{"compound": "freestanding ZrO₂ membrane with (111) faces and 5 cation layers, derived from the polar oIII polymorph (Pca2_1)", "system": "c as the polar axis, uptake of 4 H₂O per surface in a 46 Å² cell", "method": "one-shot HSE06 on r2SCAN+rVV10 orbitals and geometries", "remark": "not checked against measurements; some molecules are loosely bound and turn easily; sensitive to the arrangement of H; the k-mesh can miss a band edge", "ionization potential (IP) on the positive-polarization side [eV]": 5.38, "E_vac − E_VBM at the negative polar surface [eV]": 8.46, "electron affinity (EA) on the face with positive polarisation charge [eV]": 0.83, "electron affinity (negative polarization face) [eV]": 3.90, "calculated electronic band gap (counting any surface states) [eV]": 4.56}
{"compound": "freestanding HfO₂ membrane with (001) faces and 8 cation layers, derived from the polar oIII polymorph (Pca2_1)", "system": "polar axis: c, substitution: O → 2 F, substitutions per face per cell: 2, cell area: 26 Å², face labels: by as-cut polarization", "method": "HSE06 on r2SCAN+rVV10 geometries", "remark": "not checked against measurements; the film left that phase as it relaxed, and what it became depends on the search; the k-mesh can miss a band edge", "ionization potential (IP) on the positive-polarization side [eV]": 8.55, "E_vac − E_VBM at the negative polar surface [eV]": 8.55, "electron affinity (EA) on the face with positive polarisation charge [eV]": 2.82, "electron affinity (negative polarization face) [eV]": 2.83, "calculated electronic band gap (counting any surface states) [eV]": 5.72}
{"compound": "T-phase (P42/nmc) Hf₀.₅Zr₀.₅O₂ (101) film with 2 layers of metal ions and vacuum on both sides", "system": "4 H₂O adsorbed on each side of the slab per 45 Å² cell, Hf and Zr on alternating planes, indexed to a 3.6 × 3.6 × 5.2 Å bulk cell", "method": "one-shot HSE06 on r2SCAN+rVV10 orbitals and geometries", "remark": "not checked against measurements; sensitive to the arrangement of H; the k-mesh can miss a band edge", "ionisation energy (mean of both faces) [eV]": 6.74, "Eea averaged over the two sides [eV]": 0.98, "calculated electronic band gap (counting any surface states) [eV]": 5.76}